Computed values

Calculations on stillwellite-type SrBPO5 with optB86b-vdW yield a calculated band gap of 5.6 eV.
With DFT-r2SCAN, we obtain for an Au1 La8 Zn2(1 0 0) slab in No. 12 (film thickness 9.0 Å) a calculated band gap of 0.0 eV.
With DFT-HSE06, we obtain for Cd8S6TeSe in Pm a calculated band gap of 1.1 eV.
With vdW-DF3-opt2, we obtain for Ag2 Ge1 Mg1 S4 in No. 82 a calculated band gap of 1.2 eV.
With AM05, we obtain for Sc3 Y2 in No. 139 a calculated band gap of 0.0 eV.
Calculations on a Li1 Se2 Tl1(1 1 0) slab in No. 122 (film thickness 4.2 Å) with vdW-DF3-opt1 yield a calculated band gap of 1.5 eV.
With vdW-DF-C09, we obtain for an Ag1 Au4 Mn1(1 0 1) slab in No. 123 (film thickness 6.3 Å) (remark: not the ground state) a calculated band gap of 0.0 eV.
Calculations on a Mo1 Ta1 W2(1 1 0) slab in No. 225 (film thickness 4.5 Å) with HSE03+SOC yield a calculated band gap of 0.0 eV.
Calculations on a 2D slab of Hf2 Nb1 Te2 in No. 139 (3L) with SCAN+rVV10 yield a calculated band gap of 0.0 eV.
Calculations on a (11-20) film of Au2InSn (about 8 Å thick (on the ordered crystal's own axes), with Bi for the outermost In) with HSE03 yield a calculated band gap of 0.0 eV.
With DFT (LDA), we obtain for a Cd1 Cl6 Cs1 Sc1(11-20) slab in No. 149 (film thickness 13.3 Å) a calculated band gap of 3.1 eV.
With DFT-HSE06, we obtain for CsKZn2SbP in C2/m a calculated band gap of 1.1 eV.